Calculated properties

| Formula | Space group | Case | Functional | Remark | Result |
|---|---|---|---|---|---|
| Hf4GaAlC2 | P-6m2 | - | PBE | - | density of states within about 0.2 eV of the Fermi level 0.295 states/eV per atom |
| Hf2AlTiC4 | Pmmm | uniaxial [100] strain of +0.5% | BLYP | - | density of states within about 0.2 eV of the Fermi level 0.331 states/eV per atom |
| MnCo | Pm-3m | +3% biaxial strain parallel to (111) | LDA | - | density of states within about 0.2 eV of the Fermi level 1.030 states/eV per atom; mean Fermi velocity 2.689 10⁵ m/s; spin polarisation near the Fermi level 79.84 %; largest spin moment on one atom 2.599 μB; energy relative to the unstrained cell 28.46 meV/atom; mean in-plane stress, positive in tension 13.45 GPa |
| Sr2TiFeO6 | Fm-3m | in the Sr2HfFeO6 lattice | AM05 | - | density of states within about 0.2 eV of the Fermi level 0.329 states/eV per atom; spin polarisation near the Fermi level 2.77 %; largest spin moment on one atom 2.644 μB |
| LiAu2 | P-3m1 | +2.4% biaxial strain in the (0001) plane | rSCAN | - | density of states within about 0.2 eV of the Fermi level 0.238 states/eV per atom; mean Fermi velocity 12.40 10⁵ m/s |
| Ni2GeNb | Pmmn | - | PBEsol | - | density of states within about 0.2 eV of the Fermi level 0.893 states/eV per atom |
| WC-type TaC | - | - | PBE | - | density of states within about 0.2 eV of the Fermi level 0.839 states/eV per atom; mean Fermi velocity 3.634 10⁵ m/s |
| NdRuO3 | Pm-3m | - | PBE | - | density of states within about 0.2 eV of the Fermi level 1.663 states/eV per atom; spin polarisation near the Fermi level 80.56 %; largest spin moment on one atom 3.159 μB |
| Au4CuIn2Sn | Pmm2 | under 4 GPa | PBE+D3(BJ) | - | density of states within about 0.2 eV of the Fermi level 0.346 states/eV per atom |
| γ-ZrH | - | - | optB86b-vdW | - | density of states within about 0.2 eV of the Fermi level 0.551 states/eV per atom; mean Fermi velocity 3.527 10⁵ m/s |
| WPtP2F2 | P3m1 | under 1.5 GPa | LDA | doubtful | density of states within about 0.2 eV of the Fermi level 0.319 states/eV per atom |
| HfTaS2Te2 | - | 2D form, isotropic in-plane strain of +1% | PBEsol+SOC | - | density of states within about 0.2 eV of the Fermi level 0.523 states/eV per atom |
| CoAgAl2 | P4/mmm | -1.2% biaxial strain parallel to (001) | PBEsol | - | density of states within about 0.2 eV of the Fermi level 0.359 states/eV per atom; mean Fermi velocity 6.294 10⁵ m/s; spin polarisation near the Fermi level 12.23 %; largest spin moment on one atom 0.479 μB; energy relative to the unstrained cell 1.725 meV/atom; mean in-plane stress, positive in tension -1.530 GPa |
| WC-type VN | - | uniaxial ε_[1-100] = +3%, ε_⊥ = 0 | RPBE | - | density of states within about 0.2 eV of the Fermi level 0.164 states/eV per atom |
| Cu3PSb | P-6m2 | under 10 GPa | r2SCAN | doubtful: the k-mesh, or the interpolation on it, may be too coarse | density of states within about 0.2 eV of the Fermi level 0.604 states/eV per atom |
| Tb2BiO2 | I4/mmm | +3% biaxial strain in the (100) plane, other dimensions held | PBE | - | density of states within about 0.2 eV of the Fermi level 1.702 states/eV per atom; spin polarisation near the Fermi level -92.40 %; largest spin moment on one atom 5.735 μB; mean in-plane stress, positive in tension 3.094 GPa |
| Ni3Ag3Sn2 | Pm | +3.6% biaxial strain parallel to (001) | WC | - | density of states within about 0.2 eV of the Fermi level 0.441 states/eV per atom; energy relative to the unstrained cell 18.13 meV/atom; mean in-plane stress, positive in tension 4.672 GPa |
| NbCrCN | P3m1 | +1% biaxial strain in the (11-20) plane | PBEsol | - | density of states within about 0.2 eV of the Fermi level 0.217 states/eV per atom; energy relative to the unstrained cell 4.085 meV/atom; mean in-plane stress, positive in tension 6.996 GPa |
| Ce2InO2 | I4/mmm | - | SCAN | - | density of states within about 0.2 eV of the Fermi level 1.267 states/eV per atom |
| Al2Ru | Fm-3m | - | r2SCAN+SOC | - | density of states within about 0.2 eV of the Fermi level 0.382 states/eV per atom; mean Fermi velocity 8.162 10⁵ m/s |
| AgCuSe | P4/nmm | uniaxial ε_[110] = +1.5%, ε_⊥ = 0 | vdW-DF-C09 | doubtful | density of states within about 0.2 eV of the Fermi level 0.085 states/eV per atom |
| CuGaO2 | R3m | +1.2% biaxial strain parallel to (10-10) | PBE+D3(BJ) | - | density of states within about 0.2 eV of the Fermi level 0.343 states/eV per atom; mean Fermi velocity 1.775 10⁵ m/s |
| NbRh | Pmma | +2% uniaxial strain along [010], other dimensions held | PBE | - | density of states within about 0.2 eV of the Fermi level 1.080 states/eV per atom; mean Fermi velocity 3.800 10⁵ m/s |
| W2CoAl5 | P4/mmm | uniaxial [100] strain of +0.5% | PBE | - | density of states within about 0.2 eV of the Fermi level 0.408 states/eV per atom; spin polarisation near the Fermi level -55.55 %; largest spin moment on one atom 1.304 μB |